First-principles data

crystal & method & remark & result \\
\hline
lone Ta adatom at a square-microfaceted A step on Ir(111) & RPBE & the same calculation in r2SCAN+rVV10 missed its lab check on barriers & migration barrier on the upper terrace, by hopping 0.551 eV; E_a for hopping along the step foot 0.974 eV; interlayer hopping barrier E_a, upper step edge → lower terrace 1.176 eV; ΔE_ES for the hopping mechanism, E_TS(descent) − E_TS(terrace) 0.627 eV; step-descent barrier by exchange, from the upper step edge 0.596 eV; step-edge (Ehrlich–Schwoebel) barrier for interlayer exchange, descent saddle minus terrace saddle 0.047 eV \\
lone Ag adatom at a square-microfaceted A step on Pt(111) & RPBE & the same calculation in r2SCAN+rVV10 missed its lab check on barriers & migration barrier on the upper terrace, by hopping 0.095 eV; E_a for hopping along the step foot 0.301 eV; interlayer hopping barrier E_a, upper step edge → lower terrace 0.145 eV; ΔE_ES for the hopping mechanism, E_TS(descent) − E_TS(terrace) -0.011 eV \\
lone Sb adatom at a square-microfaceted A step on Pd(111) & RPBE & the same calculation in r2SCAN+rVV10 missed its lab check on barriers; the slab's magnetism may be an artefact & migration barrier on the upper terrace, by hopping 0.095 eV; E_a for hopping along the step foot 0.487 eV; interlayer hopping barrier E_a, upper step edge → lower terrace 0.787 eV; ΔE_ES for the hopping mechanism, E_TS(descent) − E_TS(terrace) 0.789 eV; step-descent barrier by exchange, from the upper step edge 0.096 eV; step-edge (Ehrlich–Schwoebel) barrier for interlayer exchange, descent saddle minus terrace saddle 0.097 eV \\
stepped V(110) surface with a single Ni adatom at a close-packed step & RPBE & the same calculation in r2SCAN+rVV10 missed its lab check on barriers; the adatom is metastable, as it's lower once it enters or rearranges the surface & migration barrier on the upper terrace, by hopping 0.316 eV; E_a for hopping along the step foot 0.326 eV; interlayer hopping barrier E_a, upper step edge → lower terrace 1.109 eV; ΔE_ES for the hopping mechanism, E_TS(descent) − E_TS(terrace) 0.940 eV; step-descent barrier by exchange, from the upper step edge 0.406 eV; step-edge (Ehrlich–Schwoebel) barrier for interlayer exchange, descent saddle minus terrace saddle 0.237 eV \\